First-principles data

r2SCAN+rVV10 run on In2CrTe6 [P1] (remark: the magnetic order is undecided) finished: maximum atomic magnetic moment μ_max = 3.10 μ_B, spontaneous magnetization = 0.03 T, ferromagnetic stabilization energy relative to the lowest competing magnetic order = -12 meV per magnetic atom